Simulation summary

According to GGA-PBEsol, a (100)-oriented TiO2/SiO2 superlattice in the rutile structure (1 and 1 cation planes in turn, stress-free, space group Cmmm, the ideal rutile cell's axes, single domain at 0 K and fixed strain) (remark: the same calculation in r2SCAN+rVV10 missed its lab check; undoped rutile TiO2 comes out much too soft) has a smallest principal static dielectric constant εs,min of 20.7, an intermediate principal static relative permittivity of 34.1 and a maximum principal static relative permittivity of 422.
At the HSE06 on r2SCAN geometries level, an O atom (neighbours Ga at 1.85 Å (which has 3 O), Ga at 1.89 Å (4 O), In at 2.16 Å (5 O); 3.09 Å from the defect) at an O vacancy (charge +1; the missing O was bonded to 1 In, 1 Ga and 2 Zn; nearest metals Ga at 1.9 Å, Zn at 2.2 Å, Zn at 2.3 Å, In at 2.4 Å and Zn at 3.3 Å) in non-crystalline InGaZnO4 (remark: a learned potential made the glass; it may ionize in a larger cell; this form is never the stable one in HSE06) shows a l = 0 component of the spin population in the atom's PAW augmentation sphere of 0.007 electrons and a p component of the local spin magnetization in the PAW sphere of 0.042 electrons.
At the G₀W₀@r2SCAN + r2SCAN+rVV10 relaxation energies level, phosphorus in an interstitial position in monoclinic arsenic triselenide (remark: a lower state may be missing; not converged with the cell's size; not checked against measurements) shows an E(+3/+1) - E_VBM of 0.37 eV.
According to ωB97M-V with measured sublimation enthalpies and rev-vdW-DF2's formation energy of the solid, the reaction 3 IrF6(g) + 19 SiH2I2(g) → Ir3Si5(s) + 9/2 SiF4(g) + 19/2 SiI4(g) + 19 H2(g) (remark: this method missed its lab check) has a ΔHr at 298 K of -51.61 eV.
At the ωB97M-V//r2SCAN+rVV10 level, the reaction Ru(CO)3(tmm·H)* + H2 → Ru(CO)2(tmm·H)(H2)* + CO on amorphous SiO2 (4.1 OH per nm²) with Ru(tmm)(CO)3 chemisorbed as O-Ru(CO)3(tmm·H)* via H transfer from O-H* to the tmm ligand (1.45 nm² cell) (remark: not checked against measurements; a lower path may exist; one patch of a glass that a learned potential made; the ligand could probably leave far faster unaided; the slab has a lower form) shows an activation barrier relative to the adsorbed state of 1.34 eV and a ΔE‡ relative to the separated reactants of 1.22 eV.
According to DFT-LDA, polar orthorhombic (Pca21) Hf0.5Zr0.5O2 with Gd on 6.25% of the cation sites and Ta on 6.25% of the cation sites (stress-free, one quasi-random Hf14Zr14Gd2Ta2O64 cell) (remark: not checked against measurements) has a Hill-averaged bulk modulus of 227 GPa and a shear modulus (Voigt–Reuss–Hill average) of 111 GPa.
According to rev-vdW-DF2, the decomposition of adsorbed SiCl2N(CH3)2 to adsorbed SiClN(CH3)2 and adsorbed Cl on silicon-terminated TiSi(210) (indexed with b < c < a) (remark: not checked against measurements) has a reaction energy E_rxn, non-interacting separate adsorbates of -0.15 eV.
According to r2SCAN meta-GGA, interstitial H in amorphous In-Ga oxide (In:Ga = 1:1) (charge +1, as a hydroxyl whose O is bonded to Ga at 1.95 Å, In at 2.16 Å, with the next O 1.79 Å from H) (remark: a learned potential made the glass; this method's wavenumbers just missed their lab check) has a ν_O-H (harmonic) of 3507 cm-1, a d_O-H of 0.975 Å and a net Bader charge of H of 0.60 e.
At the r2SCAN+rVV10 level, one CO molecule in Si32C16O48H32 supercell representing OSG (SiCOH) with one CH2 bridge per three oxygen bridges (at one cell's lowest site, centred 2.8 Å from the nearest atom of the undisturbed glass, closest contact O to H 2.82 Å, at rest) (remark: the glass is a bond-switching model) shows a highest harmonic vibrational wavenumber of the guest in the rigid glass of 2180 cm-1, a 2nd highest harmonic eigenfrequency of the guest with the glass immobilised of 130 cm-1, a 3rd largest harmonic wavenumber of the guest species with the host immobilized of 80 cm-1, a 4th largest harmonic wavenumber of the guest species with the host immobilized of 60 cm-1, a 5th largest harmonic wavenumber of the guest species with the host immobilized of 50 cm-1 and a 6th largest harmonic wavenumber of the guest species with the host immobilized of 40 cm-1.
According to ωB97M-V//ωB97X-D3(BJ), the gas-phase dissociative ionization e⁻ + ZrF4(OMe2) → ZrF4 + Me2O⁺ + 2 e⁻ (remark: not checked against measurements) has a 0 K thermochemical threshold energy of 10.61 eV.
At the r2SCAN meta-GGA level, a Ga atom (bonded to 4 O; 3.74 Å from the defect) at interstitial H (charge -1; as H on metal; nearest metals In at 1.8 Å, Ga at 2.4 Å, Zn at 2.6 Å, Zn at 2.7 Å and Ga at 3.3 Å) in amorphous In-Ga-Zn oxide (In:Ga:Zn = 1:1:4) (remark: not checked against measurements; a learned potential made the glass; usually not the lowest form at this charge; without the cell's charged background, about 0.2 eV higher per unit of positive charge; with the core hole its sign may differ) shows a ΔEB(Ga 1s, initial state) with respect to the pristine-film Ga average of -0.60 eV and a defect-induced initial-state shift in the Ga 1s binding energy of the same atom of -0.07 eV.
At the r2SCAN+rVV10//rev-vdW-DF2 level, B–H bond cleavage in adsorbed BH on Mo(321), leaving B* and H* (remark: the same calculation in rev-vdW-DF2 missed its lab check) shows a transition-state energy relative to the adsorbed reactant of 0.36 eV.
According to HSE06-D3(BJ)//r2SCAN+rVV10, the reaction GeH2(g) → GeH2* (addition to dangling bonds; the Ge atom bridges the two sites) at the two atoms of one dimer (bare Ge and bare Ge) on otherwise H-covered Ge(001)-2×1 (2.56 nm² cell) (remark: not checked against measurements) has a product energy referenced to the separated reactants of -2.67 eV.
At the HSE06 hybrid DFT level, interstitial H atom in the vicinity of the a-Al2O3/a-InGaZnO4 interface (5.2 Å into the amorphous Al2O3 from interface 2, bonded to 1 O at charge +1, bonded to 1 Al at charge -1) (remark: one site in one model; a metastable level; this method missed its lab check) shows a (0/-1) charge transition level above the VBM of amorphous InGaZnO4 of 1.92 eV, a (0/-1) charge transition level below the CBM of amorphous InGaZnO4 of 0.71 eV, a (0/-1) charge transition level above the VBM of amorphous Al2O3 of 1.60 eV and a (0/-1) charge transition level below the CBM of amorphous Al2O3 of 3.84 eV.
At the transition-state theory on optB88-vdW//r2SCAN+rVV10 level, the reaction Ru(tmm)(CO)3 → C7H5O3Ru* + H* (by C-H scission; Ru(tmm)(CO)3 = tricarbonyl(trimethylenemethane)ruthenium) at a full inhibitor layer of 3-hexyne (bound by hexyne → C6H9* + ½ H2; 3.4 per nm²), less one molecule per cell, on bare tungsten(110) (1.48 nm² cell, gas at 10 Pa) (remark: not checked against measurements; with estimated vibrations) shows an Arrhenius parameter Ea for the rate constant from the adsorbed state at 250 °C of 0.89 eV, a log10 of the first-order rate constant for reaction of the adsorbed species, in s⁻¹, at 250 °C of 4.5, a decadic logarithm of the reverse reaction rate constant, k in s⁻¹, at 250 °C of 5.2 and a lg of the reactive collision probability at the surface at 250 °C of -5.5.
According to RPBE on rescaled r2SCAN geometries (VASP), S_Ag at the (111) intrinsic stacking fault in silver [Fm-3m, #225] (relative to its site in the bulk) (remark: not checked against measurements) has an E_site at d = 1.2 Å from the fault center (hexagonal layer) of -0.033 eV and a site energy at 3.6 Å from the fault center (cubic stacking) of -0.016 eV.
According to B2GP-PLYP-D3(BJ)//ωB97X-D3(BJ), the gas-phase electron-impact dissociative ionization P(SiH3) + e⁻ → SiH3⁺ + P + 2e⁻ (remark: not checked against measurements) has a 0 K thermochemical threshold energy of 10.61 eV.
According to HSE06-D3(BJ)//r2SCAN+rVV10, the reaction Al* + 3 F* + PMe3(g) → Al vacancy + AlF3(PMe3)(g) at a top Al atom (originally bonded to 3 O and 3 F) on fluorinated α-Al2O3(0001), with 15.3 F per nm² (1.37 nm² cell) (remark: not checked against measurements) has an overall reaction energy, normalised to the number of atoms removed of 2.93 eV.
According to ωB97M-V//PBE0-D3(BJ), the gas-phase reaction Zr(NMe2)3(OMe) → Zr(NMe2)3 + OMe (remark: not checked against measurements) has a bond dissociation energy at 298 K (as an enthalpy) of 479.6 kJ/mol, a ΔG (298 K, 1 bar) of 434 kJ/mol, a ΔG (500 K, 1 bar) of 400 kJ/mol and a ΔG (700 K, 1 bar) of 365 kJ/mol.
At the r2SCAN-D4/SMD//B3LYP-D4 level, the aqueous cleavage of the Si-Br bond of Si(SiH3)3-Br (a cluster model of silicon after a halogen's etch) by water (helped by F⁻) (3 further explicit waters, etchant at 1 mol/L, associative path) (remark: this method missed its lab check; the change with temperature is unreliable; rough, as its top isn't a saddle) shows a decadic logarithm of the Eyring–Polanyi rate per bond in s⁻¹ at 80 °C with etchant at 1 mol dm⁻³ of 6.8.
At the rev-vdW-DF2 level, Ir(CH2CHCH2)(CH2CCH2) on the silicon-terminated IrSi(011) surface, Miller index referred to axes b < a < c shows a d_min(Ir–Si), adsorbate Ir to surface Si of 2.40 Å, a minimum Ir-Ir bond length between adsorbate and surface of 2.72 Å, a d_min(C–Si), adsorbate C to surface Si of 1.91 Å, a d_min(C–Ir), adsorbate C to surface Ir of 2.16 Å, a maximum Ir-C bond length within the adsorbate of 2.19 Å and a longest intra-adsorbate C-C bond length of 1.53 Å.
At the r2SCAN ΔSCF on r2SCAN+rVV10 geometries level, a C atom (bonded to H and 2 C, and to Ni of the surface) of intact adsorbed hexafluoroacetylacetone (enol) on bare NiAl(110) (coverage 1.08 per nm²) (remark: not checked against measurements) shows a core-level C 1s binding-energy shift (relative to C bonded to H and 2 C in gaseous Hhfac, after adding the adsorbate-free surface's work function) of -2.41 eV, an initial-state part of the C 1s shift (relative to C bonded to H and 2 C in gaseous Hhfac, after adding the adsorbate-free surface's work function) of 0.72 eV and a final-state (screening) part of the C 1s shift (relative to C bonded to H and 2 C in gaseous Hhfac, after adding the adsorbate-free surface's work function) of -3.13 eV.
At the r2SCAN meta-GGA level, the screw-type threading dislocation in gallium nitride [P6_3mc, #186] (Burgers vector [0001], line along [0001], core structure: double 6 ring, with bonds between like atoms, dipole array with cores 19 Å apart) (remark: not checked against measurements) shows a most acute bond angle at the dislocation core of 80 deg, a max. bond angle in the core region of 129 deg, a minimum relative change in atomic Voronoi volume at the dislocation core, relative to bulk of -6.1 % and a maximum change in atomic Voronoi volume relative to bulk at the dislocation core of 9.3 %.
At the HSE06 hybrid DFT level, interstitial C in monoclinic HfO2 [P21/c] (in its lowest form at each charge) (remark: the supercell may bias an open shell's anisotropy; not checked against measurements) shows a gradient of formation energy against tensile biaxial strain, (001) plane, charge +1, p-type limit (EF at VBM) of -115 meV/% and a dE^f/dε under [100] uniaxial tension, charge state +1, EF = EV of -8 meV/%.